DFT results

At the r²SCAN level, the (11-20) surface of Ag2PdSn in P-6m2 (9.0 Å film) shows a work function of 4.29 eV. At the PBEsol level, Sc2Pt5Zn(100) in #55 (13.9 Å thick film) shows a work function of 4.08 eV. At the r²SCAN level, LaRh4Ge2(100) in #136 (11.6 Å thick film) shows a work function of 4.49 eV. At the r²SCAN level, Zr4SnPN2(11-20) in #187 (8.3 Å thick film) shows a work function of 3.31 eV. At the r²SCAN level, TiTaMoRh(110) in #216 (6.6 Å thick film) shows a work function of 4.58 eV. At the r²SCAN level, Cr2ZnC(11-20) in #166 (5.6 Å thick film) shows a work function of 4.15 eV. At the LDA level, CsCl-type TmCd(110) (5.2 Å thick film) shows a work function of 3.33 eV. At the PBEsol level, ordered InP0.2As0.8(110) in #139 (11.2 Å thick film) shows a work function of 4.61 eV.